DFT results

single Bi adatom on the Cu(110) surface by transition-state theory on RPBE with r2SCAN+rVV10's prefactor (remark: the same calculation in r2SCAN+rVV10 missed its lab check on barriers) -> rate per path of hopping in the easiest direction (25 °C) 4.4e+07 s⁻¹, rate per path of hopping in the easiest direction (100 °C) 3.4e+08 s⁻¹, rate per path of hopping in the easiest direction (250 °C) 3.6e+09 s⁻¹, rate per path of hopping in the easiest direction (400 °C) 1.3e+10 s⁻¹